Crystal & Symmetry & System & Method & Remark & Substitution energy [eV] \\
\hline
Zn4STe3 & Amm2 & Se substituting for Te (site 1 of 2), 1 in 12 & HSE06 & doubtful: it includes the strain energy of another functional's geometry & -0.50 \\
monoclinic Ca$_2$SnGeSe$_4$ & P2/m, no. 10 & Al substituting for Ge (Al$_\text{Ge}$), site fraction 1/4 & PBEsol & - & 0.10 \\